DFT results

| Crystal | Space group | Case | Method | Remark | Result |
|---|---|---|---|---|---|
| amorphous In-Zn oxide (In:Zn = 2:1) | - | O atom (bonded to 2 In and 2 Zn; 2.94 Å from the defect) at an O vacancy holding two H (charge 0; as two H on metals; the missing O was bonded to 3 In and 1 Zn; nearest metals In at 2.0 Å, In at 2.1 Å, In at 2.4 Å, Zn at 2.7 Å and In at 3.3 Å) | r2SCAN | such values missed their lab check; a learned potential made the glass | quadrupole coupling C_Q of ¹⁷O -2.98 MHz; field-gradient asymmetry η 0.49 |
| monoclinic zirconia | P2₁/c | Se substitutional on O, charge -1, spin 1/2, on the O site with 3 Zr at a mean 2.09 Å, about C1 symmetry, nucleus: Zr with 7 O at 2.06 to 2.29 Å, 3.13 Å from the atom with the most spin | HSE06 | - | net spin on the atom (in its Voronoi cell) 0.170 electrons; net s spin on the atom (in its PAW sphere) 0.013 electrons; net p spin on the atom (in its PAW sphere) 0.001 electrons; net d spin on the atom (in its PAW sphere) 0.120 electrons; net f spin on the atom (in its PAW sphere) 0.001 electrons |
| 3C-silicon carbide | F4̄3m | complex formed by a H interstitial defect and a C vacancy defect, 3C polytype, charge 0, C2v symmetry, atom: the defect's H, with 2 Si as neighbours | r2SCAN | - | bond angle Si-H-Si 162 degrees |
| rhombohedral LaAlO3 | R-3c | V migration by the interstitial mechanism, path: the lowest for long-range travel along one line, charge +2 | PBEsol | rough, as the host's stress is far from linear; a rival form or path lies close; not checked against measurements | migration volume (positive if pressure raises the barrier) 1.8 Å³ |
| fluorinated monoclinic HfO2(001), with 7.6 bridging F per nm² | - | surface Hf atom (bonded to 4 O and 2 F, and to F of the adsorbate; 0.9 Å below the adsorbate-free surface's top heavy atom) beside intact adsorbed SiF4, coverage 0.95 per nm² | r2SCAN on r2SCAN+rVV10 geometries | one of several forms of this termination; the surface is metastable, as it has a lower form; at best metastable, as a reacted form is lower | Bader charge of Hf (ground state) 2.70 e; Bader charge of Hf (with the core hole, counting its charge) 2.88 e |
| the reaction Hf(CH3O)(MeCp)2(CH3)* + H* → Hf(CH3O)(MeCp)2* + CH4* on Hf/N-terminated HfN(100) | - | - | optB88-vdW//rev-vdW-DF2 | the same calculation in rev-vdW-DF2 missed its lab check; the barrier may be far too high, as the path may not begin at the reactant's lowest pose | activation barrier from the separately adsorbed reactants 2.37 eV |
| elementary step Si₃H₈* → SiH₃SiH₂SiH₂* + H* on the Si termination of tetragonal WSi₂(112) at 14.5 nm⁻² F precoverage | - | 1.24 nm² cell | optB88-vdW//rev-vdW-DF2 | the same calculation in rev-vdW-DF2 missed its lab check on clean surfaces' barriers; the layer has a lower arrangement that the search missed; the surface itself rearranges; counts from the reactant's rearranged layer; the top may be too high, as its layer is in a higher form than the reactant's; may include a further rebuilding of the surface; it binds differently on the clean surface | energy of the transition state less that on the clean surface, both relative to the gas 1.48 eV |
| zinc-blende SiGe | F4̄3m | complex formed by a Si vacancy defect and a Sn substitutional on Ge, an ordered alloy, charge 0, spin 1, about C3v symmetry, nucleus: Si with 4 Ge at 2.39 to 2.41 Å, 2.4 Å from the atom with the most spin, mean of 6 alike | r2SCAN on HSE06 geometries | the ground state is unsure; probably depends on the cell's size; the isotropic part lacks core polarization | isotropic ²⁹Si hyperfine coupling a -5.41 MHz; axial ²⁹Si hyperfine coupling b (A∥ = a + 2b) -2.23 MHz |